[harmonic transition-state theory on rev-vdW-DF2] I atom transfer from adsorbed AlHI to the Al-terminated Al3Ti(110) surface, leaving AlH* (remark: this method missed its lab check on barriers): log10 of the forward rate constant in s⁻¹ (200 °C) = 11.8, log10 of the forward rate constant in s⁻¹ (300 °C) = 12.0, log10 of the forward rate constant in s⁻¹ (400 °C) = 12.1, log10 of the backward rate constant in s⁻¹ (300 °C, per site at unit coverages) = 12.6
[harmonic transition-state theory on rev-vdW-DF2] reaction Ti(N(CH3)2)(Cp)* → Ti(N(CH3)2)* + (Cp)* on Si-terminated C54-TiSi2(111) (remark: this method missed its lab check on barriers; no saddle, and the path may rise further): log10 of the forward rate constant in s⁻¹ (200 °C) = -4.8, log10 of the forward rate constant in s⁻¹ (300 °C) = -1.6, log10 of the forward rate constant in s⁻¹ (400 °C) = 0.6
[harmonic transition-state theory on RPBE//rev-vdW-DF2] MoO2Cl2* → MoOCl2* + O* on Mo(110) already carrying 10.7 × 10¹⁴ Si adatoms/cm², cell cross-section 1.12 nm^2 (remark: an adsorbed state may be short-lived; the barrier may be too high, as the path starts above the reactants' lowest state; the saddle has no imaginary mode on a rigid slab; the surface itself rearranges; may be too fast, as any rise to the separated fragments isn't counted): log10 of the forward rate constant in s⁻¹ (200 °C) = 6.5, log10 of the forward rate constant in s⁻¹ (300 °C) = 7.6, log10 of the forward rate constant in s⁻¹ (400 °C) = 8.3
[harmonic transition-state theory on rev-vdW-DF2] TaCl* + * → Ta* + Cl* on Si-terminated TaSi2(10-12), with * a surface site (remark: this method missed its lab check on barriers): log10 of the forward rate constant in s⁻¹ (200 °C) = -4.9, log10 of the forward rate constant in s⁻¹ (300 °C) = -1.9, log10 of the forward rate constant in s⁻¹ (400 °C) = 0.2, log10 of the backward rate constant in s⁻¹ (300 °C, per site at unit coverages) = 9.7
[harmonic transition-state theory on RPBE//rev-vdW-DF2] the reaction CCCCC* → CCCC* + C* on Si-terminated CoSi2(111) (remark: the surface itself rearranges; the barrier may be far too high, as the path may not begin at the reactant's lowest pose): log10 of the forward rate constant in s⁻¹ (200 °C) = -4.2, log10 of the forward rate constant in s⁻¹ (300 °C) = -1.1, log10 of the forward rate constant in s⁻¹ (400 °C) = 1.0, log10 of the backward rate constant in s⁻¹ (300 °C, per site at unit coverages) = 9.6
[harmonic transition-state theory on RPBE//rev-vdW-DF2] BHBr* dissociation to BH* + Br* at the (110) surface of tungsten: log10 of the forward rate constant in s⁻¹ (200 °C) = 9.3, log10 of the forward rate constant in s⁻¹ (300 °C) = 9.9, log10 of the forward rate constant in s⁻¹ (400 °C) = 10.3, log10 of the backward rate constant in s⁻¹ (300 °C, per site at unit coverages) = 2.9
[harmonic transition-state theory on r2SCAN+rVV10//rev-vdW-DF2] CNH2* → CNH* + H* step on ruthenium/silicon-terminated CsCl-type RuSi(110) (remark: the same calculation in rev-vdW-DF2 missed its lab check on barriers): log10 of the forward rate constant in s⁻¹ (200 °C) = 0.4, log10 of the forward rate constant in s⁻¹ (300 °C) = 2.7, log10 of the forward rate constant in s⁻¹ (400 °C) = 4.3, log10 of the backward rate constant in s⁻¹ (300 °C, per site at unit coverages) = 1.4
[harmonic transition-state theory on RPBE//rev-vdW-DF2] surface step RhCl(CO)2* + AlI3* → AlClI3* + Rh(CO)2* on the Al/Rh-terminated (110) face of RhAl (remark: close to its periodic image, so may depend on the cell's size; no saddle, as the path falls straight to the products): log10 of the forward rate constant in s⁻¹ (200 °C, per site at unit coverages) = -7.0, log10 of the forward rate constant in s⁻¹ (300 °C, per site at unit coverages) = -3.5, log10 of the forward rate constant in s⁻¹ (400 °C, per site at unit coverages) = -1.1, log10 of the backward rate constant in s⁻¹ (300 °C, per site at unit coverages) = -8.5
[harmonic transition-state theory on rev-vdW-DF2] H atom transfer from adsorbed CHNH2 to the Al-terminated Al3Ta(110) surface, leaving CHNH* (remark: this method missed its lab check on barriers): log10 of the forward rate constant in s⁻¹ (200 °C) = 0.7, log10 of the forward rate constant in s⁻¹ (300 °C) = 2.9, log10 of the forward rate constant in s⁻¹ (400 °C) = 4.5, log10 of the backward rate constant in s⁻¹ (300 °C, per site at unit coverages) = 2.8
[harmonic transition-state theory on rev-vdW-DF2] surface dissociation step CH3I* + * → CH3* + I* on N/Ti-terminated TiN(100) (remark: this method missed its lab check on barriers): log10 of the forward rate constant in s⁻¹ (200 °C) = 10.0, log10 of the forward rate constant in s⁻¹ (300 °C) = 10.5, log10 of the forward rate constant in s⁻¹ (400 °C) = 10.8, log10 of the backward rate constant in s⁻¹ (300 °C, per site at unit coverages) = -1.8, log10 of the reaction probability per collision from the gas (300 °C) = -0.5
[harmonic transition-state theory on RPBE//rev-vdW-DF2] the reaction Ta(NH3)I3* → Ta(NH2)I3* + H* on N-terminated ε-TaN(10-11) (remark: further bonds break past the saddle): log10 of the forward rate constant in s⁻¹ (200 °C) = 6.9, log10 of the forward rate constant in s⁻¹ (300 °C) = 7.9, log10 of the forward rate constant in s⁻¹ (400 °C) = 8.6, log10 of the backward rate constant in s⁻¹ (300 °C, per site at unit coverages) = -1.8
[harmonic transition-state theory on r2SCAN+rVV10//rev-vdW-DF2] cleavage of Ti(CH3)Br3* into TiBr3* and CH3* on γ-TiAl(110) terminated by Al (remark: the same calculation in rev-vdW-DF2 missed its lab check on barriers; the slab's lower magnetic state isn't used): log10 of the forward rate constant in s⁻¹ (200 °C) = 6.9, log10 of the forward rate constant in s⁻¹ (300 °C) = 8.1, log10 of the forward rate constant in s⁻¹ (400 °C) = 9.0
[harmonic transition-state theory on rev-vdW-DF2] reaction CNC(CH3)NC* + O* → CNC(CH2)NC* + OH* on the Co(0001) surface (remark: this method missed its lab check on barriers): log10 of the forward rate constant in s⁻¹ (200 °C, per site at unit coverages) = -1.0, log10 of the forward rate constant in s⁻¹ (300 °C, per site at unit coverages) = 1.2, log10 of the forward rate constant in s⁻¹ (400 °C, per site at unit coverages) = 2.8, log10 of the backward rate constant in s⁻¹ (300 °C, per site at unit coverages) = 9.2
[harmonic transition-state theory on RPBE//rev-vdW-DF2] reaction Ru(CH2CHCHCH2)(PhEt)* → Ru(PhEt)* + CH2CHCHCH2* on Ru(10-11), PhEt: ethylbenzene (remark: the barrier may be far too high, as the path may not begin at the reactant's lowest pose; the saddle is mainly another motion than the bond's breaking): log10 of the forward rate constant in s⁻¹ (200 °C) = 7.7, log10 of the forward rate constant in s⁻¹ (300 °C) = 8.7, log10 of the forward rate constant in s⁻¹ (400 °C) = 9.5, log10 of the backward rate constant in s⁻¹ (300 °C, per site at unit coverages) = 3.5, log10 of the reaction probability per collision from the gas (300 °C) = 0.0
[harmonic transition-state theory on rev-vdW-DF2] the reaction SiCl3CH3* → SiCl2CH3* + Cl* on Ni-terminated δ-Ni2Si(100) (axes b < a < c) (remark: this method missed its lab check on barriers): log10 of the forward rate constant in s⁻¹ (200 °C) = 6.7, log10 of the forward rate constant in s⁻¹ (300 °C) = 7.6, log10 of the forward rate constant in s⁻¹ (400 °C) = 8.3, log10 of the backward rate constant in s⁻¹ (300 °C, per site at unit coverages) = -1.0, log10 of the reaction probability per collision from the gas (300 °C) = -0.5
[harmonic transition-state theory on r2SCAN+rVV10//rev-vdW-DF2] reaction CH3OH* + Cl* → CH3O* + HCl* on the Ni(111) surface (remark: the same calculation in rev-vdW-DF2 missed its lab check on barriers): log10 of the forward rate constant in s⁻¹ (200 °C, per site at unit coverages) = 1.3, log10 of the forward rate constant in s⁻¹ (300 °C, per site at unit coverages) = 3.4, log10 of the forward rate constant in s⁻¹ (400 °C, per site at unit coverages) = 4.9, log10 of the backward rate constant in s⁻¹ (300 °C, per site at unit coverages) = 11.3